Simulation summary

1. Rb2PdBr4Cl2(101) surface (I4/mmm, #139), t_film = 17.6 Å: rev-vdW-DF2 (remark: doubtful: it includes the strain energy of another functional's geometry) surface formation energy 0.17 J m-2
2. CaNi2P4(100) surface (Fddd, #70), t_film = 3.8 Å: r²SCAN+rVV10 (remark: doubtful: it includes the strain energy of another functional's geometry) surface formation energy 1.00 J m-2
3. MgPbSe2(100) surface (C2/m, #12), t_film = 10.1 Å: PET-OMat-S (machine-learned potential) surface formation energy 0.57 J m-2
4. Nb4W5(100) surface (I4/mmm, #139), t_film = 9.6 Å: PET-OMat-S (machine-learned potential) surface formation energy 3.35 J m-2
5. CuHfNS(11-20) surface (R-3m, #166), t_film = 5.4 Å: r2SCAN surface formation energy 1.28 J m-2
6. ZrTi4Ir(010) surface (C2/m, #12), t_film = 4.5 Å: HSE12 (remark: doubtful: it includes the strain energy of another functional's geometry) surface formation energy 2.00 J m-2
7. Heusler MgPd2Sb(110) surface, t_film = 9.1 Å: r²SCAN+SOC surface formation energy 0.73 J m-2
8. Ba2HgAsSb(010) surface (P2_1/m, #11), t_film = 4.7 Å: optB88-vdW (remark: doubtful: it includes the strain energy of another functional's geometry) surface formation energy 0.62 J m-2
9. Ba2Sr2Zn(110) surface (I4/mmm, #139), t_film = 8.7 Å: HSE06 (remark: doubtful: it includes the strain energy of another functional's geometry) surface formation energy 0.36 J m-2
10. Sc5PdGa4(110) surface (P4/mmm, #123), t_film = 9.4 Å: r²SCAN+SOC (remark: doubtful: it includes the strain energy of another functional's geometry) surface formation energy 1.29 J m-2
11. L12 Pt3Sn (Pm-3m), (311) surface, 7.2 Å film: r2SCAN surface formation energy 1.63 J m-2
12. Pt5Ni(10-10) surface (P-62m, #189), t_film = 12.2 Å: MEAM (force field) surface formation energy 2.22 J m-2
13. MgPb2SSe2 (Imm2), (100) surface, 6.1 Å film: r2SCAN surface formation energy 0.73 J m-2
14. BaCaHgBi2 (Cmc21), (010) surface, 9.3 Å film: MS-PBEl (remark: doubtful: it includes the strain energy of another functional's geometry) surface formation energy 0.41 J m-2
15. CoVO4(001) surface (C2/m, #12), t_film = 17.8 Å: HSE06 (remark: doubtful: it includes the strain energy of another functional's geometry) surface formation energy 0.89 J m-2
16. Ti4Ru5Ge(101) surface (P4/mmm, #123), t_film = 9.0 Å: MACE-MPA-0 (machine-learned potential) surface formation energy 2.73 J m-2
17. KAuSe(010) surface (Cmcm, #63), t_film = 12.2 Å: PBEsol surface formation energy 0.20 J m-2
18. CaSnTeO6 (P312), (11-20) surface, 7.9 Å film: r2SCAN surface formation energy 1.49 J m-2
19. ZrZn3(0001) surface (P6_3/mmc, #194), t_film = 4.3 Å: LDA (remark: doubtful: it includes the strain energy of another functional's geometry) surface formation energy 1.66 J m-2
20. Ti4In3(10-10) surface (P6_3/m, #176), t_film = 13.8 Å: PBEsol surface formation energy 1.88 J m-2
21. AgSn2Bi(001) surface (Cmcm, #63), t_film = 12.8 Å: r2SCAN surface formation energy 0.49 J m-2
22. Mg7In2Ga2 (C2/m), (100) surface, 6.8 Å film: WC (remark: doubtful: it includes the strain energy of another functional's geometry) surface formation energy 0.80 J m-2
23. Ag2CrO2(10-10) surface (P-3m1, #164), t_film = 5.0 Å: PBEsol surface formation energy 1.13 J m-2
24. IrNiCu2 (P4mm), (110) surface, 5.5 Å film: HSE06 (remark: doubtful: it includes the strain energy of another functional's geometry) surface formation energy 2.09 J m-2